Ge DB (O_3 back-bonds) with added H near the GeO2/Ge(111) interface, 5.9 Å into the a-GeO2 from interface 2
functional: HSE06
remark: one site in one model; its depth differs with its charge; a lower structure may be missing; not checked against measurements
passivation reaction energy ΔE_r (products minus reactants, H2 molecules as the atom reservoir, E_F at mid-gap of Ge): -1.26 eV

the reactant complex of the gas-phase ligand exchange MoOF4 + Zn(C2H5)2 → MoO(C2H5)F3 + Zn(C2H5)F, singlet
functional: r2SCAN-D4//ωB97X-D3(BJ)
remark: not checked against measurements
298 K enthalpy referenced to the isolated reactants: -27.5 kJ/mol

a-InZnO (In:Zn = 2:1), O atom (bonded to 2 In and 1 Zn; 2.59 Å from the defect) at interstitial H (charge +1; as a hydroxyl; nearest metals Zn at 2.4 Å, In at 2.8 Å, In at 2.8 Å, In at 2.9 Å and In at 3.2 Å)
functional: LAK on r2SCAN geometries
remark: such values missed their lab check; a learned potential made the glass
¹⁷O quadrupolar coupling constant C_Q: 2.55 MHz

monoclinic hafnium oxide, W substituting for Hf neighboring a Hf-site vacancy, N↑ − N↓ equivalent to 2 μB at q = +2 and 1 μB at q = +1
functional: DD-r2SCAN
remark: the same atoms are lower as another defect; the pair isn't bound at some charges; such values missed their lab check
classical (Franck-Condon) emission energy for radiative electron capture at charge +2: 3.49 eV

ZnEt2 adsorbed on 4H-SiC(000-1), with one H on each top C atom, coverage 1.02 × 10¹⁴ cm⁻², molecular state
functional: r2SCAN+rVV10
min. nonbonded d(Zn···H), Zn in adsorbate, H in surface: 2.87 Å

SiO2(101) (α-cristobalite, 4.9 single silanols/nm²), band of the rock of CH3 bonded to In (mixed with the motion of the slab's own bonds; 3 modes per cell) at the reacting site after the step O-SiMe3* + InMe3 → O-InMe2* + SiMe4 (earlier: SiMe3(NMe2) binds at O-H and loses NMe2 as HNMe2), in-plane cell area of 1.6 nm²
functional: r2SCAN+rVV10
remark: such values missed their lab check in r2SCAN+rVV10; the product may have lower forms; less sure, as it couples to atoms that were held
intensity-weighted harmonic frequency ΣI_iω_i/ΣI_i: 736 cm-1
harmonic frequency of the deuterated isotopologue (D replacing H): 561 cm-1

boron nitride, recoiling N atom, hexagonal BN structure, bonded to 3 B, 192-atom cell at 0 K, at r2SCAN+rVV10's lattice, kicked about 3° off [-1010], 3° from pointing at a bonded neighbour, on a line that passes 0.1 Å from the B atom 1.4 Å ahead, one trajectory after a recoil of 88.7 eV
functional: r²SCAN
remark: not checked against measurements
stored defect energy after relaxation: 10.98 eV

silicon [Fd-3m], Mn on Si's site at the 90° Shockley partial, Burgers vector 1/6⟨112⟩, line along ⟨110⟩, glide plane (111), core structure: glide set, with the single-period reconstruction, one defect per 15.4 Å of line
functional: r²SCAN
remark: this method missed its lab check
binding energy to the dislocation in charge state 0 (positive = attractive): 1.42 eV
binding energy to the dislocation in charge state -1 (positive = attractive): 1.45 eV

cobalt [P63/mmc], shear plane (0001), shear direction [1-100], constant isotropic confining pressure 8 GPa, all other stresses relaxed, stress and strain zeroed after pressurization
functional: r²SCAN
remark: not checked against measurements; this functional wrongly puts hcp cobalt above fcc, which may make its peak early
τ_ideal (true shear stress, first peak): 4.44 GPa
shear strain (engineering) at peak stress: 8.3 %

CH3CH2OH(a) → CH3CH2O(a) + H(a) on the Mo(110) surface with a preadsorbed oxygen density of 10.7 atoms/nm², in-plane cell area 1.12 nm²
functional: optB88-vdW//rev-vdW-DF2
remark: the same calculation in rev-vdW-DF2 missed its lab check on clean surfaces' barriers; the layer rearranges into a lower form than its reference; the layer has a lower arrangement that the search missed
reverse barrier referenced to the products adsorbed separately: 1.90 eV

corundum (alumina), Re substituting for Al, charge +2, spin 1, about C1 symmetry, nucleus: Al with 6 O at 1.84 to 1.96 Å, 3.33 Å from the atom with the most spin, the lower in axial coupling's size of 2 such
functional: PBEsol on HSE06 geometries
remark: the isotropic part lacks core polarization
²⁷Al isotropic hyperfine coupling constant: 9.05 MHz
b(²⁷Al) = (A_∥ − A_iso)/2: 1.08 MHz

a-GaZnO (Ga:Zn = 1:5), O atom (bonded to 4 Zn; 3.24 Å from the defect) at an O vacancy (charge 0; the missing O was bonded to 4 Zn; nearest metals Zn at 1.6 Å, Zn at 1.7 Å, Zn at 1.7 Å, Zn at 2.0 Å and Zn at 3.1 Å)
functional: LAK on r2SCAN geometries
remark: such values missed their lab check; a learned potential made the glass
¹⁷O quadrupolar coupling constant C_Q: 2.12 MHz

TaN [P-6m2], Sb on N's site
functional: r²SCAN
net Bader charge of antimony: -0.72 e
μ(Sb): 0 μ_B
Ω_rel: 21.4 Å³
nearest Sb–Ta separation: 2.44 Å
nearest Sb–N separation: 2.97 Å

aqueous-phase attack of the OH⁻ ion that cleaves the Si–N bond of Si(NH2)3-NH2 (a cluster representing silicon nitride), 4 additional explicit water molecules, 1 M etchant, associative mechanism
functional: B3LYP-D4/C-PCM
remark: this method missed its lab check; ωB97M-V's Si-N barriers are far below those from measured etch rates
rise in G at 25 °C evaluated between the same two points as the ωB97M-V barrier: 68.7 kJ/mol

IrCp(CO)2 adsorbed on Ir(111) precovered with 3.7 NH per nm², 1.61 nm² cell
functional: RPBE//rev-vdW-DF2
remark: the same calculation in rev-vdW-DF2 missed its lab check on clean surfaces; an adsorbate's ring lies on the surface, and has nearly left its metal; the layer has a lower arrangement that the search missed; the search may have missed a lower arrangement of the layer
chemisorption or physisorption energy (negative if bound): -0.63 eV
change in E_ads with respect to the pristine surface (positive = less strongly bound): 0.74 eV

a single Hf adatom on bare TiC(100)
functional: transition-state theory on r2SCAN+rVV10
remark: this method missed its lab check on barriers
rate constant k_hop(25 °C) per path, easiest direction: 180 s⁻¹
rate constant k_hop(100 °C) per path, easiest direction: 25000 s⁻¹
rate constant k_hop(250 °C) per path, easiest direction: 7e+06 s⁻¹
rate constant k_hop(400 °C) per path, easiest direction: 1.6e+08 s⁻¹

RuSi [Pm-3m], Cu migration by the vacancy mechanism, on Ru's site, paired with a vacancy of Ru
functional: PBEsol on r2SCAN geometries
remark: not checked against measurements; an upper bound; activation energies built on it missed their lab check
barrier to long-range 3D migration: 3.60 eV
highest saddle-point energy for solute jumps, relative to the most stable solute–vacancy pair: 1.90 eV

wurtzite AlN [P63mc], Ga on Al's site next to a vacancy of N, charge +2, spin 1/2, about Cs symmetry, nucleus: Al with 4 N at 1.87 to 1.91 Å, 3.02 Å from the atom with the most spin, mean of 2 alike
functional: r2SCAN on HSE06 geometries
remark: the sign means little, as η is near 1
²⁷Al C_Q: 2.58 MHz

BPSG oxide with atomic ratios B/Si = 3/14 and P/Si = 2/14 (simulation cell Si28B6P4O75), reaction B-O + CH3OH → B-OCH3 + H-O of one molecule with one B-O bond, single site picked for low TS energy, d(B–O) = 1.38 Å, attacked B coordination 3 O, leaving O coordination 1 B + 1 Si, ∠B–O–Si = 127°
functional: PBE0-D3(BJ) on r2SCAN+rVV10 geometries
remark: the same calculation in r2SCAN+rVV10 missed its lab check on reaction energies; the glass is a bond-switching model
reaction energy relative to the gas-phase molecule and the pristine glass (negative = exothermic): -0.57 eV

O interstitial in an amorphous In-Zn mixed oxide (In:Zn = 1:3 by moles of metal)
functional: HSE06
remark: a learned potential made the glass; not checked against measurements, and a related check on crystals missed
std. dev. of the charge-state transition level ε(0/-2) over sites: 0.12 eV
standard deviation across defect sites of the 0/-2 thermodynamic transition level measured from the valence band edge: 0.14 eV

amorphous InGaZnO4 surface with 6.9 OH groups per nm², band of the Ga-O stretch of OH bonded to Ga (the higher in wavenumber of 2 such; one mode per cell) at the reacting site before the step O-H* + AlMe3 → O-AlMe2* + CH4, in-plane cell area of 1.2 nm²
functional: GGA-PBEsol
remark: not checked against measurements; one small patch, and a learned potential made the glass; rough, from few k-points
per-cell infrared absorption intensity summed over x and y in the surface plane: 100 km/mol

amorphous In-Ga-Zn-O (In:Ga:Zn = 1:4:1), Ga atom (bonded to 4 O at 1.81 to 1.94 Å), defect-free, melt-quenched sample 4
functional: LAK on r2SCAN geometries
remark: such values missed their lab check; a learned potential made the glass
NQCC C_Q for Ga-71: 19.4 MHz

reaction Al(CH3)3(g) + 1/4 [CuCl]4(g) → Cu(s) + Al(CH3)2Cl(g) + CH3(g)
functional: rev-vdW-DF2
remark: this method missed its lab check, putting depositions too far uphill
reaction energy from total electronic energies: 0.46 eV
ΔG_rxn (200 °C, each gas at 1 bar): -0.07 eV
ΔG_rxn (300 °C, each gas at 1 bar): -0.17 eV
ΔG_rxn (400 °C, each gas at 1 bar): -0.26 eV

the aqueous oxidation of the Ge-Si bond of Ge(SiH3)2(OH)-SiH3 (a cluster model of SiGe) by H2O2 with F⁻, 3 further explicit waters, etchant at 1 mol/L, its parts already together, multistep oxidation
functional: r2SCAN-D4/SMD//B3LYP-D4
remark: this method missed its lab check; the change with temperature is unreliable; ωB97M-V's barriers for Ge and SiGe are far above those from measured etch rates
log10(k_Eyring/s⁻¹) per bond at 80 °C with 1 mol/L pre-associated etchant: 3.1